hexagonal aluminum tantalate (P6̄m2) | MACE-MPA-0 (machine-learned potential) (remark: doubtful: it includes the strain energy of another functional's geometry) | E_f: -2.17 eV per atom